We ran r2SCAN+rVV10 on tetrakis(dimethylamido)hafnium adsorbed on OH-covered m-HfO2(-111) (terminal hydroxyls: 2.3 nm⁻², bridging hydroxyls: 2.3 nm⁻²) (1.31 nm² cell) (remark: not checked against measurements) and found that its adsorption energy for molecular (undissociated) adsorption, negative if favourable is -3.12 eV.

When V_Si in hafnon (HfSiO4) (net spin 2 μB at charge 0 and 1 μB at charge -1) is calculated with DD-r2SCAN (remark: the same atoms are lower as another defect), the offset ΔQ of the potential energy curve minima for charge states 0 and -1 is 3.22 amu^½ Å and the maximum atomic displacement between charge states 0 and -1 is 0.32 Å.

We ran rev-vdW-DF2 on r2SCAN+rVV10 geometries on one triplet O2 molecule in standard-density a-SiO2 network prepared by the bond-switch technique (remark: the same calculation in r2SCAN+rVV10 missed its lab check on average over such films; the glass is a bond-switching model; the search can miss sites where the gas takes an electron or reacts; in some cells a structure isn't fully relaxed) and found that its migration barrier from the lowest-energy site to the highest saddle point on the most favorable path through the glass, median across 5 simulation cells is 0.78 eV.

When one NH3 molecule in methyl-terminated OSG (SiCOH) with Me/Si = 1.0 (Si22C22O33H66 cell) is calculated with PBE0-D3(BJ) on r2SCAN+rVV10 geometries (remark: not checked against measurements; the glass is a bond-switching model), the E_sol (most stable site, vs. free gas, < 0 if bound, median of 5 cells) is -0.38 eV.

We ran optB88-vdW//rev-vdW-DF2 on SiH3OH on the Ru/Si-terminated CsCl-type RuSi(110) surface (remark: the same calculation in rev-vdW-DF2 missed its lab check on binding energies) and found that its harmonic Gibbs free energy of adsorption at 10 Pa and 200 °C is -0.30 eV, its harmonic Gibbs free energy of adsorption at 10 Pa and 300 °C is -0.04 eV and its harmonic Gibbs free energy of adsorption at 10 Pa and 400 °C is 0.21 eV.

We ran PBEsol on Pca2_1 HfO2:(La,Ce) with 12.5% La and 6.25% Ce on the cation sublattice and 3.12% charge-compensating V_O on the O sublattice (stress-free, one quasi-random Hf26La4Ce2O62 cell, lowest unconstrained path found for polarization reversal in 32 formula units) (remark: not checked against measurements; the polar phase is strongly distorted) and found that its energy barrier for polarization reversal is 17.6 meV per formula unit.

We ran ωB97M-V//ωB97X-D3(BJ) on the gas-phase ligand exchange WH2Cp2 + AlH3 → WH3Cp + AlH2Cp (remark: not checked against measurements; one step's saddle wasn't found in DFT; strong spin-orbit coupling is left out) and found that its TS enthalpy at 298 K relative to separated reactants (singlet pathway, step 1 of 2) is 72.9 kJ mol⁻¹.

When the Co_i-B_Si complex in c-Si (in its lowest form at each charge) is calculated with HSE06, the Ω_rel at q = 0 is -12.9 Å3, the strain derivative of the formation energy in charge state 0 under tensile biaxial strain in the (001) plane is 99 meV/%, the minimum ∂E_form/∂ε over orientations, uniaxial tension along [110] with lateral relaxation, charge state 0 is 35 meV/% and the strain derivative of the defect formation energy for uniaxial stress along [110] (tensile strain positive), charge state 0, maximum over defect orientations is 58 meV/%.

We ran HSE06 on r2SCAN+rVV10 geometries on the 180° wall between polar domains on the (10-10) plane of wurtzite Al0.667Ga0.333N (the zigzag inversion boundary IDB*, one random arrangement of 216 sites) (remark: not checked against measurements) and found that its domain wall energy density is 278 mJ/m² and its mean E_b for domain wall motion by one step, wall kept flat is 583 mJ/m².

We ran LAK on r2SCAN geometries on an O atom (bonded to 1 Ga and 3 Zn; 3.25 Å from the defect) at interstitial H (charge -1; as a hydroxyl; nearest metals Ga at 2.4 Å, Zn at 2.5 Å, Zn at 2.5 Å, Zn at 2.6 Å and Zn at 3.0 Å) in amorphous gallium zinc oxide with an atomic Ga:Zn ratio of 1:2 (remark: such values missed their lab check; a learned potential made the glass; it may ionize in a larger cell; metals trap two of the electrons, and in HSE06 such forms are almost never as stable as charge +1) and found that its oxygen-17 quadrupolar coupling C_Q is 1.76 MHz.

When a C atom (bonded to 1 C at 1.66 Å and 3 Si at 1.92 to 1.93 Å; bonded to the added C; 5.8 Å into the 4H-SiC from the interface at the C face (000-1) of 4H-SiC) at C on Si's site (charge 0; 6.4 Å into the 4H-SiC from the interface at the C face (000-1) of 4H-SiC) in a stack of SiO2/4H-SiC (polar faces) is calculated with PBEsol ΔSCF on HSE06 geometries (remark: atoms' shifts narrowly missed their lab check; one small model of the interface), the XPS binding-energy shift of C 1s from the same atom's defect-free value is 0.64 eV, the initial-state term of ΔE_B(C 1s) relative to the same atom in the defect-free model is 0.76 eV and the final-state term of ΔE_B(C 1s) relative to the same atom in the defect-free model is -0.12 eV.

We ran ωB97M-V//ωB97X-D3(BJ) on the gas-phase dissociation SiI(OMe)3⁺ → Si(OMe)3⁺ + I (remark: not checked against measurements) and found that its ΔE_diss(0 K) is 0.66 eV.